DFT results

[r²SCAN0] Zr2Ga (I4/mcm): net magnetic moment μ = 0.00 Bohr magnetons per atom
[r²SCAN+D3] NaCrSi2O6 (C2/c): net magnetic moment μ = 0.30 Bohr magnetons per atom
[rev-vdW-DF2] mullite-type Bi2Fe4O9 (remark: in its own antiferromagnetic order): net magnetic moment μ = 0.00 Bohr magnetons per atom
[vdW-DF2] GdRh2 (Fd-3m): net magnetic moment μ = 2.32 Bohr magnetons per atom; vs measured: saturation moment per atom 2.27 μB (cubic Laves)
[B3LYP] Ni3S2 (R32): net magnetic moment μ = 0.00 Bohr magnetons per atom
[RPBE] MgNi3C (Pm-3m): net magnetic moment μ = 0.00 Bohr magnetons per atom
[PBE0] Sr2(VO)3(SeO3)5 (Pnma) (remark: in its own antiferromagnetic order): net magnetic moment μ = 0.00 Bohr magnetons per atom
[revPBE+D3] theta-Fe4Al13 (C2/m): net magnetic moment μ = 0.00 Bohr magnetons per atom
[BEEF-vdW] B2 LuIr (Pm-3m): net magnetic moment μ = 0.00 Bohr magnetons per atom
[revTPSS] cubanite (CuFe2S3) (Pnma) (remark: in its own antiferromagnetic order): net magnetic moment μ = 0.00 Bohr magnetons per atom
[SCAN] B2 YIr (Pm-3m): net magnetic moment μ = 0.04 Bohr magnetons per atom
[revPBE+D3] TaMn2 (P63/mmc) (remark: in its own antiferromagnetic order): net magnetic moment μ = 0.00 Bohr magnetons per atom